gas-phase ligand-exchange reaction TaCl5 + SiH2Cl2 → TaHCl4 + SiHCl3 by transition-state theory with Eckart tunneling on ωB97M-V//ωB97X-D3(BJ) (remark: not checked against measurements) => common logarithm of the high-pressure limiting rate coefficient in cm³ molecule⁻¹ s⁻¹ at 100 °C -24.9, common logarithm of the high-pressure limiting rate coefficient in cm³ molecule⁻¹ s⁻¹ at 200 °C -22.8, common logarithm of the high-pressure limiting rate coefficient in cm³ molecule⁻¹ s⁻¹ at 300 °C -21.4, common logarithm of the high-pressure limiting rate coefficient in cm³ molecule⁻¹ s⁻¹ at 400 °C -20.4
gas-phase addition MoO2(acac)2 + H2 → MoH(O)(acac)2(OH), acac: acetylacetonate by transition-state theory with Eckart tunneling on PBE0-D3(BJ)//ωB97X-D3(BJ) (remark: not checked against measurements; may be far slower at low pressure) => common logarithm of the high-pressure limiting rate coefficient in cm³ molecule⁻¹ s⁻¹ at 100 °C -40.3, common logarithm of the high-pressure limiting rate coefficient in cm³ molecule⁻¹ s⁻¹ at 200 °C -34.7, common logarithm of the high-pressure limiting rate coefficient in cm³ molecule⁻¹ s⁻¹ at 300 °C -30.9, common logarithm of the high-pressure limiting rate coefficient in cm³ molecule⁻¹ s⁻¹ at 400 °C -28.2
vapor-phase conversion of RhCl(CO)2 into RhH(CH3O)Cl(CO)2 via CH3OH oxidative addition by transition-state theory with Eckart tunneling on CCSD(T)//ωB97X-D3(BJ) (remark: the same calculation in ωB97M-V missed its lab check on rates; may be far slower at low pressure; its basis overbinds saddles with such heavy atoms, so the barrier is probably too low) => common logarithm of the high-pressure limiting rate coefficient in cm³ molecule⁻¹ s⁻¹ at 100 °C -24.2, common logarithm of the high-pressure limiting rate coefficient in cm³ molecule⁻¹ s⁻¹ at 200 °C -22.2, common logarithm of the high-pressure limiting rate coefficient in cm³ molecule⁻¹ s⁻¹ at 300 °C -20.9, common logarithm of the high-pressure limiting rate coefficient in cm³ molecule⁻¹ s⁻¹ at 400 °C -19.9
the gas-phase oxidative addition WCp2 + H2 → WH2Cp2 by transition-state theory with Eckart tunneling on PBE0-D3(BJ)//ωB97X-D3(BJ) (remark: the same calculation in ωB97M-V missed its lab check on rates; spin-contaminated; needs a change of spin, so may be far slower; may be far slower at low pressure; strong spin-orbit coupling is left out) => log10 of the HPL rate coefficient (cm³ molecule⁻¹ s⁻¹) on the singlet PES at 100 °C -17.1, log10 of the HPL rate coefficient (cm³ molecule⁻¹ s⁻¹) on the singlet PES at 200 °C -15.9, log10 of the HPL rate coefficient (cm³ molecule⁻¹ s⁻¹) on the singlet PES at 300 °C -15.0, log10 of the HPL rate coefficient (cm³ molecule⁻¹ s⁻¹) on the singlet PES at 400 °C -14.4